Simulation summary

Ru(chd) adsorbed on Al-terminated RuAl(100), chd: 1,3-cyclohexadiene; rev-vdW-DF2; shortest bond from adsorbate Ru to surface Al: 2.43 Å; shortest bond from adsorbate Ru to surface Ru: 2.81 Å; longest Ru-C bond length within the adsorbate: 2.22 Å; longest C-C bond length within the adsorbate: 1.54 Å